r2SCAN run on As4Na8V in #227 finished: mean Bader charge (Na) = 0.80 e, mean Bader charge (V) = 1.09 e, mean Bader charge (As) = -1.87 e
HSE06 run on AsTe2 in C2/m finished: calculated band gap with spin-orbit coupling = 0.00 eV
r2SCAN run on Ga6In8Mg in #148 finished: mean interband ε2 from 800 to 2500 nm = 71
r2SCAN run on CaCo4P4Zr in #123 finished: volume = 13.3 Å³ per atom
r2SCAN run on Ga8InRu3Y3 in #221 finished: shear modulus = 65.9 GPa, Young's modulus = 167 GPa, Poisson ratio = 0.27, density = 7.80 g/cm³, hydrostatic bulk modulus = 121 GPa, universal anisotropy index = 0.24
r2SCAN run on F12Hg3Rb5 in #189 finished: net spin moment (with spin-orbit coupling) = 0.96 μB per formula unit
r2SCAN+U+rVV10 run on NaTlCoCl4 in P21/m finished: magnetic moment = 0.00 μB per atom
r2SCAN run on La2AuZn2 in C2/m finished: volume = 24.8 Å³ per atom
r2SCAN run on BeCdSn2P4 in I-4 finished: bulk modulus = 72 GPa
r2SCAN+rVV10 run on Rb2PaCl7 in C2/c finished: nearest neighbours (Pa–Cl) = 2.59 Å, nearest neighbours (Rb–Cl) = 3.26 Å
r2SCAN+rVV10 run on C38H30N2O2 in #2 finished: nearest neighbours (H–O) = 0.98 Å, nearest neighbours (C–H) = 1.08 Å, nearest neighbours (N–N) = 1.26 Å, nearest neighbours (C–C) = 1.38 Å, nearest neighbours (C–O) = 1.43 Å
r2SCAN run on AlNiS7Y3 in #173 finished: bulk modulus = 68 GPa
r2SCAN run on AgRh4Zn5 in #123 finished: volume = 13.7 Å³ per atom
r2SCAN run on Sm3OsO7 in Cmcm finished: bulk over shear modulus = 1.82, longitudinal sound speed = 5.52 km/s, transverse sound speed = 3.11 km/s, mean sound speed = 3.46 km/s, Debye temperature = 432 K, minimum lattice thermal conductivity = 1.2 W/(m K)
r2SCAN run on IrRu4V5 in #123, 99Ru Mössbauer parameters finished: mean isomer shift against Ru metal = 0.11 mm/s
r2SCAN + SOC run on YGaTeO6 in P-31c finished: r2SCAN gap with the coupling = 4.18 eV